DFT results

[HSE06] B8 barium oxide: theoretical minimum vertical gap between the valence and conduction bands = 3.84 eV, theoretical band-gap energy (incl. SOC) = 3.80 eV [measured: BaO (Fm-3m): band gap = 4.2 eV (single crystal); BaO (NaCl type, Fm-3m): smallest direct gap = 3.98 eV (single crystal, 2 K, direct gap at X point)]
[HSE06] Cs5CrCl8 (Cmmm): theoretical minimum vertical gap between the valence and conduction bands = 4.32 eV
[HSE06] AlMo4Te4Se4 (F-43m): theoretical minimum vertical gap between the valence and conduction bands = 1.02 eV
[HSE06] thorium pyrophosphate (Pa-3): theoretical minimum vertical gap between the valence and conduction bands = 7.41 eV, theoretical band-gap energy (incl. SOC) = 7.34 eV, theoretical minimum direct band gap with spin-orbit coupling = 7.41 eV
[HSE06] ZnBeS2 (P3m1): theoretical minimum vertical gap between the valence and conduction bands = 4.45 eV, theoretical band-gap energy (incl. SOC) = 4.20 eV
[HSE06] ZnInCl3 (Cc): theoretical minimum vertical gap between the valence and conduction bands = 4.39 eV, theoretical band-gap energy (incl. SOC) = 4.30 eV
[HSE06] Rb3TlO3 (C2/m): theoretical minimum vertical gap between the valence and conduction bands = 2.76 eV, theoretical band-gap energy (incl. SOC) = 2.75 eV, theoretical minimum direct band gap with spin-orbit coupling = 2.77 eV
[HSE06] RaSi(PO4)2 (C2/m): theoretical minimum vertical gap between the valence and conduction bands = 7.08 eV, theoretical band-gap energy (incl. SOC) = 7.03 eV, theoretical minimum direct band gap with spin-orbit coupling = 7.09 eV